Simulation summary

Ag solute at the Σ3 (111)[1$\bar{1}$0] STGB in fcc Cu, solute replacing Cu at 2.1 Å from the GB plane, coverage of 1 atom per 0.66 nm² / DFT (r2SCAN) (remark: this method missed its lab check) / segregation energy from a substitutional site in bulk Cu (negative if bound): 0.01 eV
Zr at the Cu(111)/α-quartz SiO$_2$(0001) coincidence interface with O-terminated SiO$_2$, substituting for Cu 0.5 Å from the interface plane, towards the SiO2, one solute atom per 0.66 nm², matched at 4:1 surface cells, rotated by 0°, SiO2 strained by 2.8% and 2.8% / DFT (r2SCAN) (remark: not checked against measurements; an idealized interface, with no sites tried inside the SiO2; the solute relaxes over 1 Å off that site) / segregation energy from a substitutional site in bulk Cu (negative if bound): -3.31 eV
Zr segregant at the N-terminated Cu(111)/WC-type TaN(0001) coincidence interface, one solute per 0.66 nm² of interface, lattice-matched at 4:3 surface cells with a 30° twist, mismatch strain of -0.6% and -0.6% taken up by TaN / DFT-PBEsol (remark: not checked against measurements; an idealized interface, with no sites tried inside the TaN; the two sides sheared, so it depends on the coverage) / segregation energy from a substitutional site in bulk Cu (negative if bound) (most stable site): -3.01 eV
Ru at the Cu/TiN coincidence phase boundary with (111) planes facing each other and Ti-terminated TiN, one solute per 0.66 nm² of interface, lattice-matched at 4:3 surface cells with a 30° twist, mismatch strain of -2.4% and -2.4% taken up by TiN / DFT-PBEsol (remark: not checked against measurements; an idealized interface, with no sites tried inside the TiN) / segregation energy from a substitutional site in bulk Cu (negative if bound) (most stable site): -0.92 eV
interfacial Al at coincident Cu(111)/3C-SiC($\bar{1}$$\bar{1}$$\bar{1}$) (C-terminated), on the most strongly compressed Cu site, 0.72 nm²/solute, 13:9 matched surface cells, rotated 13.9°, SiC strained by -1.4%/-1.4% / DFT (r2SCAN) (remark: not checked against measurements; an idealized interface, with no sites tried inside the SiC) / segregation energy from a substitutional site in bulk Cu (negative if bound): -0.25 eV
Ge segregant at the coincidence interface between Cu(111) and β-Si$_3$N$_4$(0001), on the most strongly compressed Cu site, 0.50 nm²/solute, 9:1 matched surface cells, rotated 0°, Si$_3$N$_4$ strained by -0.3%/-0.3% / DFT (r2SCAN) (remark: not checked against measurements; an idealized interface, with no sites tried inside the Si3N4) / segregation energy from a substitutional site in bulk Cu (negative if bound): -0.03 eV
Ti at the Cu(111)/α-Al$_2$O$_3$(0001) coincidence interface with O-terminated α-Al$_2$O$_3$, one solute per 0.72 nm² of interface, lattice-matched at 13:4 surface cells with a 13.9° twist, mismatch strain of -4.2% and -4.2% taken up by Al$_2$O$_3$ / DFT (r2SCAN) (remark: not checked against measurements; an idealized interface, with no sites tried inside the Al2O3; a lower, rearranged form isn't counted; the host has moments that may be an artifact) / segregation energy from a substitutional site in bulk Cu (negative if bound) (most stable site): -5.68 eV
Zn at the coincidence interface of Cu(111) with bcc Ta(110), one solute atom per 0.78 nm², matched at 14:10 surface cells, rotated by 10.2°, Ta strained by 3.1% and -2.7% / DFT (r2SCAN) (remark: not checked against measurements; an idealized interface, with no sites tried inside the Ta) / segregation energy from a substitutional site in bulk Cu (negative if bound) (most stable site): -0.07 eV